Computed values

Al diffusion in bulk Ru by DFT (PBEsol) (remark: the same calculation in r2SCAN missed its lab check) -> migration barrier of the pair of substitutional Al and a vacancy on Ru sites 2.23 eV
amorphous indium-zinc oxide (1:5 In:Zn), O atom (bonded to 1 In and 3 Zn; 3.20 Å from the defect) at interstitial H (charge -1; as a hydroxyl; nearest metals Zn at 2.4 Å, Zn at 2.4 Å, Zn at 2.4 Å, Zn at 2.6 Å and Zn at 2.7 Å) by LAK on r2SCAN geometries (remark: such values missed their lab check; a learned potential made the glass; metals trap two of the electrons, and in HSE06 such forms are almost never as stable as charge +1; includes a lasting rearrangement of the glass) -> quadrupole coupling C_Q of ¹⁷O 1.65 MHz
cubic Mo3Al (space group Pm-3n), Ca dissolved, rich limits set by the pure elements or spontaneous vacancies, ignoring other compounds by RPBE on r2SCAN geometries (remark: the same calculation in r2SCAN missed its lab check; this route is in doubt) -> equilibrium activation energy of diffusion by Mo vacancies, from its most stable site (Mo-rich) 5.54 eV, equilibrium activation energy of diffusion by Mo vacancies, from its most stable site (Al-rich) 5.23 eV
amorphous mixed oxide of indium, gallium and zinc in the atomic proportions 2:1:2, Zn atom (bonded to 4 O at 1.93 to 2.02 Å), defect-free, quenched sample 6 by LAK on r2SCAN geometries (remark: such values missed their lab check; a learned potential made the glass) -> quadrupole coupling C_Q of ⁶⁷Zn 16.8 MHz
Rh(MeCp)(chd) adsorbed on Rh(211) precovered with 7.9 NH per nm², 1.78 nm² cell, chd: 1,3-cyclohexadiene by optB88-vdW//rev-vdW-DF2 (remark: the same calculation in rev-vdW-DF2 missed its lab check on clean surfaces; an adsorbate's ring lies on the surface, and has nearly left its metal; it binds differently on the clean surface) -> change in adsorption energy from the clean surface (positive if weaker) 1.85 eV
bilayer of GaSe-type Ga2SSe (S-Ga-Ga-Se from the bottom) on GaSe in AbbA CbbC stacking, sites lettered from the bottom, anions in capitals, strained to a common lattice by rev-vdW-DF2 (remark: not checked against measurements) -> valence band maximum relative to the vacuum above -5.572 eV, conduction band minimum relative to the vacuum above -4.210 eV
gas-phase ion-pair formation e⁻ + Sc(NH2)(NEtMe)2 → Sc(NEtMe)2⁺ (rearranged) + NH2⁻ + e⁻ by B2GP-PLYP-D3(BJ)//ωB97X-D3(BJ) (remark: not checked against measurements) -> thermochemical threshold energy at 0 K 8.47 eV
acid hydrolysis of the Zn–Se bond in the ZnSe cluster model Zn(OH)(H2O)2-SeH by aqueous H3O⁺, 3 further explicit waters, etchant at 1 mol/L, hydrolysis by ωB97M-V/C-PCM//B3LYP-D4 (remark: this method missed its lab check; the metal has fewer neighbors than in many solids, so may react far more easily than its film; the metal may hold too few waters; ωB97M-V's barriers on metals are below measured ones) -> Gibbs energy barrier at 25 °C (largest rise from the reactants or any minimum reached first) 50.8 kJ/mol, log10 of the Eyring rate per bond in s⁻¹ (25 °C, 1 mol/L of etchant) 3.9
clean InAs(110), reaction Bi(CH3)3(g) → Bi(CH3)2* + CH3* (dissociative adsorption; Bi(CH3)2 goes to the As atom and CH3 to the In atom) at two bonded surface atoms (bare In and bare As), 1.57 nm² cell by transition-state theory on RPBE//r2SCAN+rVV10 (remark: r2SCAN+rVV10 missed its lab check on barriers; a higher saddle may lie on the way; a lower path may exist) -> log10 of the rate of crossing the barrier in s⁻¹ (from the gas at 1 Torr, per free site, 400 °C) -10.4, log10 of the rate of crossing the barrier in s⁻¹ (from the gas at 1 Torr, per free site, 550 °C) -8.4, log10 of the rate of crossing the barrier in s⁻¹ (from the gas at 1 Torr, per free site, 700 °C) -7.0
Nb_2 supported on β-Si3N4 (10-10) with 4.5 NH2 per nm² and 4.5 NH per nm², lowest form found, unreacted with the surface by rev-vdW-DF2 (remark: the same calculation in r2SCAN+rVV10 missed its lab check; may include a change of the surface itself; rests on an intact structure that is metastable against reacting with the surface) -> binding energy per atom against isolated adatoms (positive if bound) 1.82 eV, energy to detach one atom as an isolated adatom 3.64 eV, energy per atom relative to the bulk metal 3.70 eV
(101) surface of α-cristobalite SiO2 with 4.9 Q³ silanols/nm², those unreacted O-H bonds that were held in place (5 per cell) around the step O-H* + SiH3(NiPr2) → O-SiH3* + HNiPr2, 1.6 nm² cell by finite-field PBEsol (remark: not checked against measurements; another conformer than in r2SCAN+rVV10; each bond is taken as a local mode) -> summed infrared intensity of their stretches (before the step, field normal to the surface) 35 km/mol
short-circuited Mo(110)/ZrO2(001)/Mo(110) capacitor with a polar Pca2_1 film, 8 cation planes thick, bcc Mo strained to fit the film, abrupt single-domain model, polarization counted from cubic fluorite, with 1/2 O added and 1/2 H added for each outermost cation at its top interface, polarized toward the top interface by r2SCAN+rVV10 (remark: not checked against measurements) -> out-of-plane polarization in the film's middle as a share of the bulk's 97 %
orthorhombic Mo2C (space group Pbcn), Ir diffusing by the vacancy mechanism, on Mo's site, paired with a vacancy of Mo, axes a < c < b by optB86b-vdW on r2SCAN geometries (remark: the same calculation in r2SCAN missed its lab check) -> activation energy of diffusion at a fixed vacancy concentration 2.26 eV
cubic RuSi (space group Pm-3m), in shear on (123) along [-1-11], other stresses relaxed by r2SCAN meta-GGA (remark: past the first instability in r2SCAN) -> shortest Ru-Ru distance (among the unstrained crystal's neighbours, at the highest stress) 2.8 Å, longest Ru-Ru distance (among the unstrained crystal's neighbours, at the highest stress) 3.22 Å, shortest Si-Si distance (among the unstrained crystal's neighbours, at the highest stress) 2.8 Å, longest Si-Si distance (among the unstrained crystal's neighbours, at the highest stress) 3.22 Å, shortest Ru-Si distance (among the unstrained crystal's neighbours, at the highest stress) 2.43 Å, longest Ru-Si distance (among the unstrained crystal's neighbours, at the highest stress) 2.73 Å
one Pt atom on free-standing pristine monolayer 1H-WSe2, at 2% biaxial tension by HSE06+rVV10 on r2SCAN+rVV10 geometries (remark: the same calculation in r2SCAN+rVV10 missed its lab check) -> binding energy (at its deepest site, against the free atom, positive if bound) 2.75 eV
α-AlF3(01-12) + 1 AlF3, ligand transfer F* + AlCl3 → Cl* + AlFCl2, which hands Cl to the added Al atom (originally bonded to 5 F), 1.92 nm² cell by HSE06-D3(BJ)//r2SCAN+rVV10 (remark: not checked against measurements) -> adsorption energy before reaction (negative if bound) -2.43 eV, reaction energy (from the separated reactants to the separated products) 0.07 eV, reaction energy (from the separated reactants to the adsorbed products, before desorption) -1.48 eV, desorption energy of the gaseous product 1.55 eV
amorphous solid Ir48Ta12N40, melt-quenched by r2SCAN on PBEsol geometries (remark: some light atoms bonded to each other; its elements have begun to separate, so it may depend on the cell's size; not fully relaxed; a learned potential made the glass) -> rough share of the projected density of states at the Fermi level (on Ir) 83 %, rough share of the projected density of states at the Fermi level (on Ta) 8 %, rough share of the projected density of states at the Fermi level (on N) 9 %
hydroxylated monoclinic HfO2(-111), with 2.3 terminal OH and 2.3 bridging OH per nm², band of the antisymmetric C-F stretch of CF bonded to C and two F (the higher in wavenumber of 2 such; one mode per cell) at the reacting site after the step OH* + CF3COOH → O2CCF3* + H2O, 1.3 nm² cell by r2SCAN+rVV10 (remark: such values missed their lab check in r2SCAN+rVV10; the product may have lower forms) -> harmonic wavenumber 1218 cm-1, harmonic wavenumber with D in place of H 1218 cm-1
amorphous gallium-zinc oxide (5:1 Ga:Zn), Ga atom (bonded to 4 O; 3.22 Å from the defect) at an O vacancy (charge 0; the missing O was bonded to 3 Ga; nearest metals Ga at 1.3 Å, Ga at 1.4 Å, Ga at 3.0 Å, Ga at 3.2 Å and Ga at 3.5 Å) by r2SCAN meta-GGA (remark: not checked against measurements; a learned potential made the glass; includes a lasting rearrangement of the glass; with the core hole its sign may differ) -> initial-state Ga 1s binding-energy shift (relative to its element's mean in the defect-free film) 0.19 eV, initial-state Ga 1s binding-energy shift (relative to the same atom without the defect) 0.48 eV
clean GaN(10-10), ordered monolayer of the phosphonic acid C12H24F3O3P (R-PO(OH)2 → RPO3H* + H*, R = 12,12,12-trifluorododecyl, H* on a surface anion), 3.04 molecules per nm², 1 per cell by optB88-vdW on rev-vdW-DF2 geometries (remark: not checked against measurements; protons moved, so the layer isn't quite the equation's product) -> reaction energy per molecule (from the uncoated surface and the gas, negative if favourable) -6.64 eV
amorphous In-Ga oxide (In:Ga = 1:2), In atom (bonded to 6 O; 2.91 Å from the defect) at interstitial H (charge +1; as a hydroxyl; nearest metals Ga at 2.3 Å, Ga at 2.5 Å, Ga at 2.6 Å, In at 2.8 Å and In at 2.9 Å) by HSE06 on r2SCAN geometries (remark: such values missed their lab check, which had only other elements; a learned potential made the glass) -> quadrupole coupling C_Q of ¹¹⁵In 200 MHz
an O vacancy with 2 N in place of 2 O beside it near the interface of Al2O3 on GaN(0001), 0.8 Å into the amorphous Al2O3 from interface 1, the Ga face, (0001), of GaN against Al2O3 by TASK (remark: one site in one model; one charge is only metastable; the defect moves or rebonds away from this site; includes a wider rearrangement of the stack; its depth differs with its charge; the same calculation in HSE06 missed its lab check) -> transition level above valence band of GaN (0/-1) 5.39 eV, transition level above valence band of GaN (0/-2) 3.68 eV
amorphous In-Zn oxide (In:Zn = 1:3), In atom (with a share of the trapped electrons; neighbours O at 2.19, 2.21, 2.24 and 2.36 Å; H at 2.32 Å; nearest metal In at 2.88 Å; 2.06 Å from the defect) at an O vacancy holding one H (charge -1; as H on metal; the missing O was bonded to 2 In and 1 Zn; nearest metals Zn at 1.9 Å, In at 2.1 Å, In at 2.2 Å, Zn at 2.6 Å and Zn at 2.9 Å) by HSE06 on r2SCAN geometries (remark: such values missed their lab check, which had only other elements; a learned potential made the glass; it may ionize in a larger cell; metals trap two of the electrons, and in HSE06 such forms are almost never as stable as charge +1) -> quadrupole coupling C_Q of ¹¹⁵In 251 MHz, field-gradient asymmetry η 0.30
gaseous Ge(hmds)2, name: bis(bis(trimethylsilyl)amido)germanium by B2GP-PLYP-D3(BJ)//ωB97X-D3(BJ) (remark: not checked against measurements) -> vertical ionization energy 7.65 eV, adiabatic ionization energy 7.06 eV, vertical electron affinity 0.15 eV, adiabatic electron affinity 0.78 eV, anion vertical detachment energy 1.27 eV
AlN, O-Hf pair (ON–HfAl), charge +1, spin 1/2, about C1 symmetry, nucleus: Al with 3 N at 1.89 to 1.90 Å and 1 O at 2.02 Å, 2.97 Å from the atom with the most spin by PBEsol on HSE06 geometries (remark: the isotropic part lacks core polarization) -> isotropic ²⁷Al hyperfine coupling a 98.6 MHz, axial ²⁷Al hyperfine coupling b (A∥ = a + 2b) 12.8 MHz
elementary step Ir(CH2CHCH2)(CO)3* → Ir(CH2CHCH)(CO)3* + H* on CO-covered Ir(211) with 7.7 preadsorbed CO per nm², 1.82 nm² cell by harmonic transition-state theory on RPBE//rev-vdW-DF2 (remark: an adsorbed state may be short-lived; it may split as it lands; only an estimate, as no saddle converged; may be too fast, as any rise to the separated fragments isn't counted; the reactant is unbound in this method, so this means little) -> log10 of the forward rate constant in s⁻¹ (200 °C) 5.1, log10 of the forward rate constant in s⁻¹ (300 °C) 6.6, log10 of the forward rate constant in s⁻¹ (400 °C) 7.7
transition state for formation of SiH2ISiCl3 and SiCl3I from SiH2I2 and Si2Cl6 by homogeneous vapor-phase silylation, singlet path by ωB97X-D3(BJ) -> Si-I distance (breaking bond) 2.55 Å, Si-I Mayer bond order (breaking bond) 0.79, Si-Si distance (breaking bond) 3.26 Å, Si-Si Mayer bond order (breaking bond) 0.24, Si-Si distance (forming bond) 3.12 Å, Si-Si Mayer bond order (forming bond) 0.28
antipolar orthorhombic (Pbca) Hf0.5Zr0.5O2 with Ba on 6.25% of the cation sites and Ta on 12.5% of the cation sites, stress-free, one quasi-random Hf13Zr13Ta4Ba2O64 cell by HSE06 on r2SCAN+rVV10 geometries (remark: not checked against measurements) -> highest filled level relative to the polar Pca21 phase's (aligned at the anions) 0.04 eV, lowest empty level relative to the polar Pca21 phase's (aligned at the anions) -0.10 eV
(Zn, F) co-doped rutile TiO2 with 1 Zn replacing Ti and 2 F replacing O in 16 formula units, lowest arrangement found, stress-free, space group C2/m by r2SCAN+rVV10 (remark: not checked against measurements) -> effective coordination number of Zn 5.9, largest displacement of Zn from its ideal site 0.00 Å, largest displacement of O from its ideal site 0.06 Å, largest displacement of F from its ideal site 0.15 Å
polar o-phase (Pca21) Hf0.5Zr0.5O2 (001) film with 3 layers of metal ions and vacuum on both sides, polar axis c, Hf and Zr in alternate planes, 1×2 cell, with 1 × (O²⁻ added on the positive face and O²⁻ taken off on the negative face) per 53 Å² cell by one-shot HSE06 on r2SCAN+rVV10 orbitals and geometries (remark: this method missed its lab check; it may have no barrier to the lower form; only metastable; the k-mesh can miss a band edge) -> ionisation energy (from the bulk band edge, polarization's positive face) 9.26 eV, ionisation energy (from the bulk band edge, polarization's negative face) 8.50 eV
near-interface hydrogen interstitial in a-HfO2/ML-WSe2, 0.3 Å into the monolayer WSe2 from interface 2, bonded to 1 O at charge +1, bonded to 1 Se at charge -1 by HSE06+D3(BJ) (remark: one site in one model; one charge is only metastable; includes a wider rearrangement of the stack; the defect moves or rebonds away from this site; its depth differs with its charge; this method missed its lab check) -> transition level above valence band of monolayer WSe2 (+1/0) 3.58 eV, transition level below conduction band of monolayer WSe2 (+1/0) -1.83 eV, transition level above valence band of amorphous HfO2 (+1/0) 5.87 eV, transition level below conduction band of amorphous HfO2 (+1/0) -0.31 eV, transition level above valence band of monolayer WSe2 (+1/-1) 2.41 eV, transition level below conduction band of monolayer WSe2 (+1/-1) -0.66 eV
InAlP2 (space group P-4m2), interstitial Mo by HSE06 hybrid DFT (remark: a lower state may be missing; this method missed its lab check on levels) -> zero phonon line (hole capture at charge 0) 1.19 eV, relaxation energy (hole capture at charge 0) 0.19 eV, mean phonon energy (hole capture at charge 0) 32 meV, lower bound on the Huang Rhys factor (hole capture at charge 0) 5.8, classical barrier to nonradiative capture (hole capture at charge 0) 1.36 eV, emission peak if radiative (hole capture at charge 0) 1.01 eV